Computed values

Compound, Space group, System, Functional, Density of states within about 0.2 eV of the Fermi energy [states/eV per atom], Average Fermi velocity [10⁵ m/s]
AlCuPdRh, "F-43m, No. 216", 3 GPa, WC, 0.274, 6.358